r2SCAN meta-GGA gives an O atom (bonded to 1 In and 2 Zn; 3.12 Å from the defect) at an O vacancy holding one H (charge -1; as H on metal; the missing O was bonded to 1 In and 2 Zn; nearest metals Zn at 1.8 Å, In at 2.4 Å, Zn at 2.4 Å, In at 3.4 Å and Zn at 3.7 Å) in amorphous indium zinc oxide with an atomic In:Zn ratio of 1:1 (remark: not checked against measurements; a learned potential made the glass; it may ionize in a larger cell; metals trap two of the electrons, and in HSE06 such forms are almost never as stable as charge +1; without the cell's charged background, about 0.2 eV higher per unit of positive charge; with the core hole its sign may differ) a ΔEB(O 1s, initial state) with respect to the pristine-film O average of -0.09 eV and an initial-state chemical shift of the O 1s XPS binding energy from the same atom's defect-free value of 0.27 eV.
r2SCAN meta-GGA gives an O atom (bonded to 3 Zn; 3.39 Å from the defect) at an O vacancy holding one H (charge +1; as H on metal; the missing O was bonded to 2 Ga and 1 Zn; nearest metals Ga at 1.8 Å, Ga at 1.8 Å, Zn at 2.6 Å, Zn at 3.2 Å and Ga at 3.4 Å) in amorphous In-Ga-Zn oxide (In:Ga:Zn = 1:3:6) (remark: not checked against measurements; a learned potential made the glass; without the cell's charged background, about 0.2 eV higher per unit of positive charge; with the core hole its sign may differ) a ΔEB(O 1s, initial state) with respect to the pristine-film O average of -0.69 eV and an initial-state chemical shift of the O 1s XPS binding energy from the same atom's defect-free value of -0.04 eV.
r2SCAN meta-GGA predicts that an O atom (bonded to 1 In and 2 Ga; 3.05 Å from the defect) at interstitial H (charge -1; as a hydroxyl; nearest metals Ga at 2.6 Å, In at 2.7 Å, In at 2.9 Å, In at 2.9 Å and Ga at 2.9 Å) in amorphous In-Ga oxide (In:Ga = 1:1) (remark: not checked against measurements; a learned potential made the glass; metals trap two of the electrons, and in HSE06 such forms are almost never as stable as charge +1; without the cell's charged background, about 0.2 eV higher per unit of positive charge; with the core hole its sign may differ) has a ΔEB(O 1s, initial state) with respect to the pristine-film O average of 0.16 eV and an initial-state chemical shift of the O 1s XPS binding energy from the same atom's defect-free value of -0.13 eV.
r2SCAN meta-GGA gives an O atom (bonded to 1 In and 2 Zn; 3.61 Å from the defect) at interstitial H (charge +1; as a hydroxyl; nearest metals Zn at 2.4 Å, Zn at 2.5 Å, Zn at 2.6 Å, Ga at 2.9 Å and Zn at 3.2 Å) in amorphous 2:1:3 indium-gallium-zinc oxide (remark: not checked against measurements; a learned potential made the glass; includes a lasting rearrangement of the glass; without the cell's charged background, about 0.2 eV higher per unit of positive charge; with the core hole its sign may differ) a ΔEB(O 1s, initial state) with respect to the pristine-film O average of -0.23 eV and an initial-state chemical shift of the O 1s XPS binding energy from the same atom's defect-free value of 0.21 eV.
r2SCAN meta-GGA predicts that an O atom (bonded to 1 Ga and 3 Zn; 2.90 Å from the defect) at interstitial H (charge -1; as a hydroxyl; nearest metals Ga at 2.4 Å, Zn at 2.5 Å, Zn at 2.5 Å, Ga at 2.8 Å and Ga at 3.0 Å) in amorphous Ga-Zn oxide (Ga:Zn = 1:1) (remark: not checked against measurements; a learned potential made the glass; metals trap two of the electrons; without the cell's charged background, about 0.2 eV higher per unit of positive charge; with the core hole its sign may differ) has a ΔEB(O 1s, initial state) with respect to the pristine-film O average of 0.26 eV and an initial-state chemical shift of the O 1s XPS binding energy from the same atom's defect-free value of 0.18 eV.
r2SCAN meta-GGA gives an O atom (bonded to 2 Ga and 2 Zn; 2.65 Å from the defect) at interstitial H (charge +1; as a hydroxyl; nearest metals Zn at 2.4 Å, Zn at 2.4 Å, In at 2.5 Å, In at 2.6 Å and Ga at 2.7 Å) in amorphous 2:1:2 indium-gallium-zinc oxide (remark: not checked against measurements; a learned potential made the glass; without the cell's charged background, about 0.2 eV higher per unit of positive charge; with the core hole its sign may differ) a ΔEB(O 1s, initial state) with respect to the pristine-film O average of 0.59 eV and an initial-state chemical shift of the O 1s XPS binding energy from the same atom's defect-free value of 0.12 eV.
r2SCAN meta-GGA gives an O atom (bonded to 3 Ga and 1 Zn; 2.62 Å from the defect) (the higher in shift of 2 such) at an O vacancy holding two H (charge 0; as two H on metals; the missing O was bonded to 2 Ga and 1 Zn; nearest metals Ga at 1.7 Å, Ga at 1.9 Å, Zn at 2.0 Å, Zn at 3.0 Å and Ga at 3.1 Å) in amorphous gallium zinc oxide with an atomic Ga:Zn ratio of 2:1 (remark: not checked against measurements; a learned potential made the glass; with the core hole its sign may differ) a ΔEB(O 1s, initial state) with respect to the pristine-film O average of 0.34 eV and an initial-state chemical shift of the O 1s XPS binding energy from the same atom's defect-free value of 0.09 eV.
r2SCAN meta-GGA gives an O atom (bonded to 2 Ga and 1 Zn; 3.64 Å from the defect) at interstitial H (charge -1; as a hydroxyl; nearest metals Ga at 2.4 Å, Ga at 2.7 Å, Ga at 2.7 Å, In at 2.7 Å and In at 2.8 Å) in amorphous In-Ga-Zn oxide (In:Ga:Zn = 1:3:2) (remark: not checked against measurements; a learned potential made the glass; metals trap two of the electrons, and in HSE06 such forms are almost never as stable as charge +1; without the cell's charged background, about 0.2 eV higher per unit of positive charge; with the core hole its sign may differ) a ΔEB(O 1s, initial state) with respect to the pristine-film O average of -0.10 eV and an initial-state chemical shift of the O 1s XPS binding energy from the same atom's defect-free value of 0.06 eV.
r2SCAN meta-GGA gives an O atom (bonded to 2 In, 1 Ga and 1 Zn; 2.65 Å from the defect) at an O vacancy with one H 2.5 Å away (charge -1; as H on metal; the missing O was bonded to 2 In and 2 Zn; the metals nearest to the vacant site are In at 1.7 Å, Zn at 1.8 Å, In at 2.1 Å, Zn at 2.3 Å and Ga at 3.4 Å) in low-density non-crystalline InGaZnO₄ (mass density 5.24 g/cm³) (remark: not checked against measurements; a learned potential made the glass; it may ionize in a larger cell; metals trap two of the electrons, and in HSE06 such forms are almost never as stable as charge +1; without the cell's charged background, about 0.2 eV higher per unit of positive charge; with the core hole its sign may differ) a ΔEB(O 1s, initial state) with respect to the pristine-film O average of -0.12 eV and an initial-state chemical shift of the O 1s XPS binding energy from the same atom's defect-free value of 0.01 eV.
r2SCAN meta-GGA predicts that an O atom (bonded to 1 In and 2 Ga; 2.60 Å from the defect) at an O vacancy holding one H (charge -1; as H on metal; the missing O was bonded to 1 In and 2 Ga; nearest metals Ga at 1.7 Å, In at 1.8 Å, Ga at 2.2 Å, Ga at 3.2 Å and Ga at 3.3 Å) in amorphous indium gallium oxide with an atomic In:Ga ratio of 1:5 (remark: not checked against measurements; a learned potential made the glass; metals trap two of the electrons, and in HSE06 such forms are almost never as stable as charge +1; without the cell's charged background, about 0.2 eV higher per unit of positive charge; with the core hole its sign may differ) has a ΔEB(O 1s, initial state) with respect to the pristine-film O average of 0.12 eV and an initial-state chemical shift of the O 1s XPS binding energy from the same atom's defect-free value of -0.09 eV.
r2SCAN meta-GGA gives an O atom (bonded to 2 Ga and 1 Zn; 3.84 Å from the defect) at interstitial H (charge +1; as a hydroxyl; nearest metals Ga at 2.4 Å, Zn at 2.6 Å, Ga at 2.6 Å, Zn at 3.1 Å and Ga at 3.1 Å) in amorphous gallium zinc oxide with an atomic Ga:Zn ratio of 5:1 (remark: not checked against measurements; a learned potential made the glass; includes a lasting rearrangement of the glass; without the cell's charged background, about 0.2 eV higher per unit of positive charge; with the core hole its sign may differ) a ΔEB(O 1s, initial state) with respect to the pristine-film O average of -0.23 eV and an initial-state chemical shift of the O 1s XPS binding energy from the same atom's defect-free value of 0.04 eV.
r2SCAN meta-GGA gives an O atom (bonded to 1 In and 2 Ga; 2.79 Å from the defect) at interstitial H (charge -1; as a hydroxyl; nearest metals Ga at 2.4 Å, In at 2.7 Å, In at 2.8 Å, Ga at 2.8 Å and In at 3.0 Å) in amorphous indium gallium oxide with an atomic In:Ga ratio of 2:1 (remark: not checked against measurements; a learned potential made the glass; it may ionize in a larger cell; metals trap two of the electrons, and in HSE06 such forms are almost never as stable as charge +1; without the cell's charged background, about 0.2 eV higher per unit of positive charge; with the core hole its sign may differ) a ΔEB(O 1s, initial state) with respect to the pristine-film O average of 0.09 eV and an initial-state chemical shift of the O 1s XPS binding energy from the same atom's defect-free value of -0.56 eV.
r2SCAN meta-GGA gives an O atom (bonded to 3 In and 1 Zn; 2.37 Å from the defect) at an O vacancy holding one H (charge -1; as H on metal; the missing O was bonded to 2 In, 1 Ga and 1 Zn; nearest metals Zn at 1.8 Å, Ga at 2.0 Å, In at 2.2 Å, In at 2.6 Å and In at 3.3 Å) in amorphous In-Ga-Zn oxide (In:Ga:Zn = 3:2:1) (remark: not checked against measurements; a learned potential made the glass; it may ionize in a larger cell; metals trap two of the electrons, and in HSE06 such forms are almost never as stable as charge +1; includes a lasting rearrangement of the glass; without the cell's charged background, about 0.2 eV higher per unit of positive charge; with the core hole its sign may differ) a ΔEB(O 1s, initial state) with respect to the pristine-film O average of 0.30 eV and an initial-state chemical shift of the O 1s XPS binding energy from the same atom's defect-free value of -0.11 eV.
r2SCAN meta-GGA predicts that an O atom (bonded to 1 In and 3 Zn; 3.21 Å from the defect) at interstitial H (charge -1; as H on metal; nearest metals In at 1.8 Å, Zn at 2.5 Å, Zn at 2.6 Å, Zn at 2.7 Å and Zn at 3.2 Å) in amorphous indium zinc oxide with an atomic In:Zn ratio of 1:3 (remark: not checked against measurements; a learned potential made the glass; usually not the lowest form at this charge; without the cell's charged background, about 0.2 eV higher per unit of positive charge; with the core hole its sign may differ) has a ΔEB(O 1s, initial state) with respect to the pristine-film O average of 0.19 eV and an initial-state chemical shift of the O 1s XPS binding energy from the same atom's defect-free value of -0.03 eV.
r2SCAN meta-GGA gives an O atom (bonded to 2 In and 1 Zn; 2.63 Å from the defect) at interstitial H (charge -1; as a hydroxyl; nearest metals Zn at 2.5 Å, Zn at 2.6 Å, Ga at 2.7 Å, In at 2.7 Å and In at 2.8 Å) in amorphous In-Ga-Zn oxide (In:Ga:Zn = 5:1:6) (remark: not checked against measurements; a learned potential made the glass; it may ionize in a larger cell; metals trap two of the electrons, and in HSE06 such forms are almost never as stable as charge +1; includes a lasting rearrangement of the glass; without the cell's charged background, about 0.2 eV higher per unit of positive charge; with the core hole its sign may differ) a ΔEB(O 1s, initial state) with respect to the pristine-film O average of 0.00 eV and an initial-state chemical shift of the O 1s XPS binding energy from the same atom's defect-free value of 0.16 eV.
r2SCAN meta-GGA gives an O atom (neighbours Zn at 1.99 Å (which has 4 O), In at 2.09 Å (6 O), In at 2.18 Å (5 O), In at 2.41 Å (6 O); 2.6 Å from the defect) at interstitial H (charge -1; as H on metal; nearest metals In at 1.9 Å, In at 2.0 Å, In at 2.9 Å, In at 3.1 Å and In at 3.3 Å) in amorphous indium zinc oxide with an atomic In:Zn ratio of 5:1 (remark: not checked against measurements; a learned potential made the glass; usually not the lowest form at this charge; includes a lasting rearrangement of the glass; without the cell's charged background, about 0.2 eV higher per unit of positive charge; with the core hole its sign may differ) a ΔEB(O 1s, initial state) with respect to the pristine-film O average of -0.23 eV and an initial-state chemical shift of the O 1s XPS binding energy from the same atom's defect-free value of -0.55 eV.
r2SCAN meta-GGA gives an O atom (neighbours Zn at 1.98 Å (which has 4 O), Zn at 2.04 Å (4 O), Zn at 2.06 Å (4 O), In at 2.17 Å (6 O)) in amorphous indium zinc oxide with an atomic In:Zn ratio of 1:2 (defect-free, melt-quenched sample 7) (remark: not checked against measurements; a learned potential made the glass) a ΔEB(O 1s, initial state) with respect to the pristine-film O average of 0.16 eV.
r2SCAN meta-GGA gives an O atom (bonded to 1 In, 2 Ga and 1 Zn; 3.07 Å from the defect) at interstitial H (charge +1; as a hydroxyl; nearest metals Ga at 2.4 Å, Ga at 2.4 Å, Zn at 2.6 Å, Zn at 2.7 Å and In at 2.8 Å) in amorphous 1:2:1 indium-gallium-zinc oxide (remark: not checked against measurements; a learned potential made the glass; without the cell's charged background, about 0.2 eV higher per unit of positive charge; with the core hole its sign may differ) a ΔEB(O 1s, initial state) with respect to the pristine-film O average of 0.34 eV and an initial-state chemical shift of the O 1s XPS binding energy from the same atom's defect-free value of 0.12 eV.
r2SCAN meta-GGA predicts that an O atom (bonded to 3 Ga; 3.61 Å from the defect) at interstitial H (charge +1; as a hydroxyl; nearest metals Ga at 2.4 Å, Ga at 2.4 Å, Ga at 2.7 Å, In at 3.1 Å and Ga at 3.1 Å) in amorphous 1:4:1 indium-gallium-zinc oxide (remark: not checked against measurements; a learned potential made the glass; without the cell's charged background, about 0.2 eV higher per unit of positive charge; with the core hole its sign may differ) has a ΔEB(O 1s, initial state) with respect to the pristine-film O average of -0.29 eV and an initial-state chemical shift of the O 1s XPS binding energy from the same atom's defect-free value of 0.21 eV.
r2SCAN meta-GGA predicts that an O atom (bonded to 1 In, 1 Ga and 2 Zn; 3.36 Å from the defect) at interstitial H (charge +1; as a hydroxyl; nearest metals In at 2.7 Å, Zn at 2.9 Å, In at 3.0 Å, Zn at 3.0 Å and In at 3.0 Å) in amorphous 2:2:1 indium-gallium-zinc oxide (remark: not checked against measurements; a learned potential made the glass; includes a lasting rearrangement of the glass; without the cell's charged background, about 0.2 eV higher per unit of positive charge; with the core hole its sign may differ) has a ΔEB(O 1s, initial state) with respect to the pristine-film O average of 0.64 eV and an initial-state chemical shift of the O 1s XPS binding energy from the same atom's defect-free value of 0.13 eV.
r2SCAN meta-GGA predicts that an O atom (bonded to 3 In and 1 Ga; 3.16 Å from the defect) at an O vacancy holding two H (charge 0; as two H on metals; the missing O was bonded to 3 In; nearest metals In at 1.9 Å, In at 2.1 Å, In at 2.3 Å, In at 3.1 Å and Ga at 3.4 Å) in amorphous 2:1:1 indium-gallium-zinc oxide (remark: not checked against measurements; a learned potential made the glass; with the core hole its sign may differ) has a ΔEB(O 1s, initial state) with respect to the pristine-film O average of 0.58 eV and an initial-state chemical shift of the O 1s XPS binding energy from the same atom's defect-free value of -0.01 eV.
r2SCAN meta-GGA predicts that an O atom (bonded to 1 In and 2 Ga; 2.92 Å from the defect) at interstitial H (charge -1; as a hydroxyl; nearest metals In at 2.4 Å, Ga at 2.5 Å, In at 2.5 Å, In at 2.6 Å and Zn at 2.7 Å) in amorphous 4:1:1 indium-gallium-zinc oxide (remark: not checked against measurements; a learned potential made the glass; it may ionize in a larger cell; metals trap two of the electrons, and in HSE06 such forms are almost never as stable as charge +1; includes a lasting rearrangement of the glass; without the cell's charged background, about 0.2 eV higher per unit of positive charge; with the core hole its sign may differ) has a ΔEB(O 1s, initial state) with respect to the pristine-film O average of 0.18 eV and an initial-state chemical shift of the O 1s XPS binding energy from the same atom's defect-free value of 0.11 eV.
r2SCAN meta-GGA gives an O atom (bonded to 3 In and 1 Ga; 3.22 Å from the defect) at interstitial H (charge -1; as a hydroxyl; nearest metals Ga at 2.3 Å, In at 2.4 Å, Ga at 2.6 Å, In at 2.6 Å and In at 3.4 Å) in amorphous indium gallium oxide with an atomic In:Ga ratio of 3:1 (remark: not checked against measurements; a learned potential made the glass; it may ionize in a larger cell; metals trap two of the electrons, and in HSE06 such forms are almost never as stable as charge +1; without the cell's charged background, about 0.2 eV higher per unit of positive charge; with the core hole its sign may differ) a ΔEB(O 1s, initial state) with respect to the pristine-film O average of 0.60 eV and an initial-state chemical shift of the O 1s XPS binding energy from the same atom's defect-free value of 0.57 eV.
r2SCAN meta-GGA gives an O atom (bonded to 2 In and 2 Zn; 2.90 Å from the defect) at interstitial H (charge +1; as a hydroxyl; nearest metals In at 2.6 Å, In at 2.6 Å, In at 2.6 Å, In at 2.7 Å and Zn at 2.8 Å) in amorphous In-Zn oxide (In:Zn = 2:1) (remark: not checked against measurements; a learned potential made the glass; includes a lasting rearrangement of the glass; without the cell's charged background, about 0.2 eV higher per unit of positive charge; with the core hole its sign may differ) a ΔEB(O 1s, initial state) with respect to the pristine-film O average of 0.48 eV and an initial-state chemical shift of the O 1s XPS binding energy from the same atom's defect-free value of 0.61 eV.
r2SCAN meta-GGA gives an O atom (bonded to 1 In, 1 Ga and 2 Zn; 3.78 Å from the defect) at interstitial H (charge +1; as a hydroxyl; nearest metals Zn at 2.3 Å, Ga at 2.4 Å, Zn at 2.5 Å, Ga at 2.6 Å and Zn at 3.1 Å) in amorphous 1:1:4 indium-gallium-zinc oxide (remark: not checked against measurements; a learned potential made the glass; includes a lasting rearrangement of the glass; without the cell's charged background, about 0.2 eV higher per unit of positive charge; with the core hole its sign may differ) a ΔEB(O 1s, initial state) with respect to the pristine-film O average of 0.52 eV and an initial-state chemical shift of the O 1s XPS binding energy from the same atom's defect-free value of 0.03 eV.
r2SCAN meta-GGA predicts that an O atom (bonded to 4 Ga; 2.67 Å from the defect) at an O vacancy holding one H (charge +1; as H on metal; the missing O was bonded to 1 In, 2 Ga and 1 Zn; nearest metals Ga at 2.0 Å, Zn at 2.1 Å, In at 2.3 Å, Ga at 2.4 Å and Ga at 3.4 Å) in amorphous 2:3:1 indium-gallium-zinc oxide (remark: not checked against measurements; a learned potential made the glass; includes a lasting rearrangement of the glass; without the cell's charged background, about 0.2 eV higher per unit of positive charge; with the core hole its sign may differ) has a ΔEB(O 1s, initial state) with respect to the pristine-film O average of 0.38 eV and an initial-state chemical shift of the O 1s XPS binding energy from the same atom's defect-free value of 0.22 eV.
r2SCAN meta-GGA predicts that an O atom (bonded to 1 In and 2 Ga; to 2 In and 2 Ga without the defect; 2.60 Å from the defect) at an O vacancy (charge +2; the missing O was bonded to 1 In, 2 Ga and 1 Zn; nearest metals Zn at 2.2 Å, Ga at 2.3 Å, Ga at 2.4 Å, In at 2.5 Å and Zn at 3.4 Å) in amorphous 3:1:2 indium-gallium-zinc oxide (remark: not checked against measurements; a learned potential made the glass; without the cell's charged background, about 0.2 eV higher per unit of positive charge; with the core hole its sign may differ) has a ΔEB(O 1s, initial state) with respect to the pristine-film O average of 0.54 eV and an initial-state chemical shift of the O 1s XPS binding energy from the same atom's defect-free value of 0.15 eV.
r2SCAN meta-GGA gives an O atom (bonded to 4 Zn; 3.10 Å from the defect) at interstitial H (charge +1; as a hydroxyl; nearest metals Zn at 2.4 Å, Zn at 2.5 Å, Zn at 2.6 Å, Zn at 2.6 Å and Ga at 2.8 Å) in amorphous gallium zinc oxide with an atomic Ga:Zn ratio of 1:5 (remark: not checked against measurements; a learned potential made the glass; without the cell's charged background, about 0.2 eV higher per unit of positive charge; with the core hole its sign may differ) a ΔEB(O 1s, initial state) with respect to the pristine-film O average of 0.26 eV and an initial-state chemical shift of the O 1s XPS binding energy from the same atom's defect-free value of 0.38 eV.
r2SCAN meta-GGA gives an O vacancy holding one H (charge -1; with two electrons trapped on metals) in amorphous 10:1:1 indium-gallium-zinc oxide (remark: not checked against measurements; a learned potential made the glass; without the cell's charged background, about 0.2 eV higher per unit of positive charge; with the core hole its sign may differ; most sites may ionize in a larger cell; some sites aren't minima in HSE06; some sites include a lasting rearrangement of the glass; most sites are probably less stable than at charge +1) a mean of 23 per-site averages of the initial-state O 1s XPS binding energy shift for oxygen within 4 Å of the defect, with respect to the same atoms in its absence of -0.03 eV, a lowest of 23 per-site averages of the initial-state O 1s XPS binding energy shift for oxygen within 4 Å of the defect, with respect to the same atoms in its absence of -0.16 eV and an initial-state O 1s binding energy shift (averaged over O atoms within 4 Å of the defect, relative to the same atoms in the defect-free structure, maximum of 23 sites) of 0.21 eV.
r2SCAN meta-GGA gives an O atom (bonded to 2 In and 2 Ga; 3.16 Å from the defect) at an O vacancy holding one H (charge -1; as H on metal; the missing O was bonded to 2 In and 1 Ga; nearest metals In at 1.6 Å, Ga at 1.8 Å, In at 2.5 Å, Ga at 3.1 Å and Ga at 3.3 Å) in amorphous In-Ga oxide (In:Ga = 1:2) (remark: not checked against measurements; a learned potential made the glass; metals trap two of the electrons, and in HSE06 such forms are almost never as stable as charge +1; without the cell's charged background, about 0.2 eV higher per unit of positive charge; with the core hole its sign may differ) a ΔEB(O 1s, initial state) with respect to the pristine-film O average of -0.16 eV and an initial-state chemical shift of the O 1s XPS binding energy from the same atom's defect-free value of -0.12 eV.
r2SCAN meta-GGA predicts that an O atom (neighbours Ga at 1.85 Å (which has 4 O), Ga at 1.87 Å (4 O), Ga at 1.93 Å (4 O)) in amorphous Ga2O3 (defect-free, quenched sample 6) (remark: not checked against measurements; a learned potential made the glass) has a ΔEB(O 1s, initial state) with respect to the pristine-film O average of 0.36 eV.
r2SCAN meta-GGA gives an O atom (bonded to 3 In and 1 Zn; 2.58 Å from the defect) at an O vacancy holding one H (charge +1; as H on metal; the missing O was bonded to 4 In; nearest metals In at 2.1 Å, In at 2.2 Å, In at 2.6 Å, In at 2.6 Å and In at 3.7 Å) in amorphous 3:1:1 indium-gallium-zinc oxide (remark: not checked against measurements; a learned potential made the glass; without the cell's charged background, about 0.2 eV higher per unit of positive charge; with the core hole its sign may differ) a ΔEB(O 1s, initial state) with respect to the pristine-film O average of 0.30 eV and an initial-state chemical shift of the O 1s XPS binding energy from the same atom's defect-free value of 0.37 eV.